Compound, Theory, Remark, Result
melt-quenched amorphous Ge₂₀Sb₄₆Se₃₄, r2SCAN with HSE06's shift, "a learned potential made the glass; this method failed a lab check: Tauc gap, between like materials", calculated Tauc optical gap 0.372 eV
melt-quenched amorphous Si₀.₅₉Mg₀.₂₇B₀.₁₄OxNy (N/(N+O) = 0.54), r2SCAN with HSE06's shift, a learned potential made the glass, calculated Tauc optical gap 5.147 eV; refractive index at 633 nm 1.802
melt-quenched amorphous Hf₀.₇₉Si₀.₂₁OxNy (N/(N+O) = 0.14), r2SCAN with HSE06's shift, a learned potential made the glass, calculated Tauc optical gap 4.499 eV; refractive index at 633 nm 2.086
melt-quenched amorphous Ta₀.₇₃Ge₀.₂Ga₀.₀₇O₂.₃₃, r2SCAN with HSE06's shift, a learned potential made the glass, calculated Tauc optical gap 4.891 eV; refractive index at 633 nm 1.958
amorphous As50Se34Te16, r2SCAN with HSE06's shift, "a learned potential made the glass; this method failed a lab check: Tauc gap, between like materials", calculated Tauc optical gap 1.151 eV
Ta19.6Zr8Al3.1O69.4 glass, r2SCAN with HSE06's shift, a learned potential made the glass, calculated Tauc optical gap 4.749 eV; refractive index at 633 nm 2.099
amorphous Zr40La31Hf29 oxynitride with 6% N, r2SCAN with HSE06's shift, a learned potential made the glass, calculated Tauc optical gap 4.298 eV; refractive index at 633 nm 2.127
amorphous Zr56La36Hf8 oxide, r2SCAN with HSE06's shift, a learned potential made the glass, calculated Tauc optical gap 5.186 eV; refractive index at 633 nm 2.116
amorphous Ta75Ba25 oxide, r2SCAN with HSE06's shift, a learned potential made the glass, calculated Tauc optical gap 4.940 eV; refractive index at 633 nm 1.979
amorphous Al94Te6 oxide, r2SCAN with HSE06's shift, a learned potential made the glass, calculated Tauc optical gap 5.243 eV; refractive index at 633 nm 1.730
melt-quenched amorphous Se₇₃Si₂₇, r2SCAN with HSE06's shift, "a learned potential made the glass; this method failed a lab check: Tauc gap, between like materials", calculated Tauc optical gap 2.072 eV
melt-quenched amorphous Hf₀.₅₇Si₀.₂₄Zr₀.₁₃Al₀.₀₆O₁.₉₇, r2SCAN with HSE06's shift, a learned potential made the glass, calculated Tauc optical gap 5.599 eV; refractive index at 633 nm 1.929